Calculated properties

## Sn4Na9 (Cmcm), +3% shear strain between [010] and [001]
r2SCAN+D3(BJ) results
density of states within about 0.4 eV of the Fermi level: 0.283 states/eV per atom

## Al6La (P4/nbm)
rSCAN results
density of states within about 0.4 eV of the Fermi level: 0.269 states/eV per atom

## CuKH2O2 (C2), at 10 GPa
PW91 results
remark: doubtful
hole mass (harmonic mean over directions): 2.931 m_e

## PbSrHf2O6 (P4/mmm)
PBE results
remark: doubtful
mean electron effective mass: 0.80 electron masses